Computed values

According to rev-vdW-DF2, W(C2H5)F2 adsorbed on W(110) has a d$_{min}$(W_ads-W_surf) of 2.54 angstrom, a nearest surface W distance from adsorbate C of 2.39 angstrom, a nearest surface W distance from adsorbate H of 1.97 angstrom, a nearest surface W distance from adsorbate F of 2.09 angstrom, a W–C bond length in the adsorbate of 2.18 angstrom and a C–H bond length in the adsorbate of 1.18 angstrom.